rev-vdW-DF2 predicts that an ordered monolayer of the phosphonic acid C11H26NO3P (R-PO(OH)2 → RPO3H* + H*, R = 11-aminoundecyl, H* on a surface anion) on clean GaN(10-10) surface (remark: this kind of calculation missed its lab check; at one density or more, protons moved, so the layer isn't quite the equation's product) has a packing density with the lowest energy per molecule (out of 2.43, 3.04 and 4.06) of 3.04 molecules/nm².
HSE06 on r2SCAN geometries gives substitutional Sc on the Si site at the C core of the Lomer edge dislocation in CSi (F-43m) (Burgers vector 1/2⟨110⟩, line along ⟨110⟩, glide plane (001), core structure: 5/7 ring, one defect per 12.3 Å of line) (remark: the same calculation in r2SCAN missed its lab check in Si; the crystal between the cell's cores is strongly sheared) a binding energy to the dislocation (positive if they attract, charge -1) of 2.74 eV.
ωB97M-V/SMD//B3LYP-D4 predicts that cleavage of the Si–O bond of a SiF2-O unit in the ring cluster SiF2O(SiH2O)3 (modelling SiO2) by H3PO4 in aqueous solution (associative pathway, 3 additional explicit waters, etchant concentration 1 mol/L) (remark: this method missed its lab check) has an electronic energy of the reactant complex relative to the separated reactants of -56.4 kJ/mol, an electronic energy of the first transition state relative to the separated reactants (Si-O forms) of -51.7 kJ/mol, an electronic energy of the first intermediate relative to the separated reactants (adduct) of -51.7 kJ/mol, an electronic energy of the second intermediate relative to the separated reactants (adduct) of -23.7 kJ/mol, an electronic energy of the third transition state relative to the separated reactants (Si-O breaks) of -16.5 kJ/mol and an electronic energy of the product complex relative to the separated reactants of -28.9 kJ/mol.
r2SCAN + transition-state theory predicts that H_i in a-In-Ga-Zn-O (In:Ga:Zn = 1:2:1) (realization no. 8 of the 171-atom cell) (remark: a learned potential made the glass; the activation energy is too high, to judge by measurements) has a log10 of the defect's diffusivity in cm²/s (charge +1, at 100 °C) of -20.0, a log10 of the defect's diffusivity in cm²/s (charge +1, at 200 °C) of -16.0, a log10 of the defect's diffusivity in cm²/s (charge +1, at 300 °C) of -13.4 and a log10 of the defect's diffusivity in cm²/s (charge +1, at 400 °C) of -11.7.
dielectric-dependent r2SCAN hybrid on r2SCAN geometries gives N on As's site at the Ga core of the 90° Shockley partial in GaAs (F-43m) (Burgers vector 1/6⟨112⟩, line along ⟨110⟩, glide plane (111), core structure: glide set, with the double-period reconstruction, one defect per 16.0 Å of line) (remark: the same calculation in r2SCAN missed its lab check in Si) a binding energy to the dislocation (positive if they attract, charge 0) of 0.62 eV.
PBE0-D3(BJ)//ωB97X-D3(BJ) predicts that the reactant complex of the gas-phase protolysis SiH2(N(CH3)2)(OH) + H2O → SiH(N(CH3)2)(OH)2 + H2 (in the singlet electronic state) (remark: not checked against measurements) has an enthalpy at 298 K relative to the separated reactants of -28.8 kJ/mol.
PBEsol predicts that Sn at the Ir(111)/TiN(111) coincidence interface with Ti-terminated TiN (1 solute per 1.02 nm², 16:13 surface unit cell match, twist angle 13.9°, TiN strain 0.8% and 0.8%) (remark: the same calculation in r2SCAN missed its lab check; an idealized interface, with no sites tried inside the TiN; the conductor would break within itself first) has a Rice-Wang change in the work of separation per solute atom (negative if embrittling) (solute on the TiN fracture surface) of -1.22 eV.
r2SCAN molecular dynamics predicts that one impact of a neutral 15 eV Ar atom on rearranged form of amorphous Al2O3 with F (incident along the normal, aimed at a point 0.1 Å from the highest Al atom, on a line that passes 0.84 Å from F 1.3 Å above the top and 0.10 Å from Al at the top, slab at 0 K, depths below the host's highest atom, negative above it) (remark: one trajectory, not a mean; a learned potential made the glass) has a gain in potential energy (at 53.5 fs) of 6.30 eV, a gain in potential energy (at 85.4 fs) of 7.65 eV, a gain in potential energy (at 121.3 fs) of 8.72 eV, a gain in potential energy (at 151.6 fs) of 7.87 eV, a gain in potential energy (at 183.2 fs) of 7.44 eV and a gain in potential energy (at 225.2 fs) of 6.41 eV.
PBE0-D3(BJ)/SMD//B3LYP-D4 gives the aqueous Si-N bond scission in Si(SiH3)2(NH2)-NHSiH3, a silicon-rich nitride cluster, by the HF2⁻ anion (associative pathway, 3 additional explicit waters, etchant concentration 1 mol/L) (remark: this method missed its lab check) a Gibbs energy of the fourth intermediate relative to the separated reactants (adduct, 25 °C) of 34.7 kJ/mol, a Gibbs energy of the fifth transition state relative to the separated reactants (Si-N breaks, 25 °C) of 37.6 kJ/mol and a Gibbs energy of the product complex relative to the separated reactants (25 °C) of -26.7 kJ/mol.
RPBE on rescaled r2SCAN geometries gives an unsupported nanowire of diameter 0.43 nm with its axis along [0001], made of Al3Cu2 (P-3m1) (5-atom Al3Cu2 repeat unit) (remark: this method missed its lab check on elements' work functions) a work function of 3.91 eV.
PBE0-D3(BJ)//ωB97X-D3(BJ) predicts that the gas-phase oxidative addition NbCp(CO)3 + CH3OH → NbH(CH3O)Cp(CO)3 (remark: the same calculation in ωB97M-V missed its lab check on transition metals' reaction enthalpies) has a reaction enthalpy at 298 K of -60.7 kJ/mol.
LAK ΔSCF on r2SCAN geometries gives an Al atom (bonded to 4 O at 1.76 to 2.04 Å and 1 N at 1.85 Å; bonded to the added N; 2.6 Å into the amorphous Al2O3 from the electrode's outer plane) at N on O's site (1.0 Å outside the electrode's outer plane) in a stack of Mo(110)/amorphous Al2O3/Mo(110) with an excess of 6.2 O atoms nm⁻² (remark: atoms' shifts narrowly missed their lab check; one small model of the interface; the stack has a lower, rebuilt form; includes a wider rearrangement of the stack; atoms move off their sites; the oxide's binding energies are probably too high) a core-level Al 2p binding energy (from the Fermi level, calibrated to one measured line) of 74.25 eV.
HSE06 ΔSCF on r2SCAN+rVV10 geometries predicts that a C atom (in C12H14Y; bonded to 3 C and Y; one of 2 alike) of the adsorbed product of the step O-H* + Y(MeCp)3 → O-Y(MeCp)2* + MeCpH on hydroxylated α-cristobalite SiO2(101) (single silanols, 4.9 OH/nm²) (adsorption density 0.61 nm⁻²) (remark: not checked against measurements; the product may have lower forms) has a core-level C 1s binding-energy shift (relative to C bonded to 3 C and Y in gaseous Y(MeCp)3) of -0.26 eV.
LDA on r2SCAN+rVV10 geometries predicts that a short-circuited Mo(110)/Hf0.5Zr0.5O2(001)/Mo(110) capacitor with a polar Pca2_1 film (8 cation planes thick, ordered alloy, bcc Mo strained to fit the film, abrupt single-domain model, polarization counted from cubic fluorite, with 1/6 O removed for each outermost cation at its top interface) (remark: not checked against measurements; such voltages were far off in lab checks, mostly with the wrong sign) has a built-in voltage (top electron barrier minus bottom, at zero displacement field) of 0.08 V.
HSE06 gives Zn on In's site next to a vacancy of In in bixbyite In2O3 (Ia-3) (on the In site with 6 O neighbours at a mean 2.18 Å and the In site with 6 O neighbours at a mean 2.19 Å, net spin 2 μB at charge 0 and 1 μB at charge -1) a mass-weighted displacement ΔQ between the charge states (0/-1) of 4.48 amu^½ Å and a largest displacement of an atom between the charge states (0/-1) of 0.55 Å.
r2SCAN predicts that an O atom (bonded to 4 Zn; 3.04 Å from the defect) at interstitial H (charge -1; as H on metal; nearest metals Zn at 1.6 Å, Zn at 1.9 Å, In at 2.2 Å, Zn at 3.0 Å and Zn at 3.1 Å) in In-Zn-O in the amorphous phase (In:Zn at. ratio 1:3) (remark: not checked against measurements; a learned potential made the glass; usually not the lowest form at this charge; without the cell's charged background, about 0.2 eV higher per unit of positive charge; with the core hole its sign may differ) has an initial-state O 1s binding-energy shift (relative to its element's mean in the defect-free film) of 0.16 eV and an initial-state O 1s binding-energy shift (relative to the same atom without the defect) of -0.02 eV.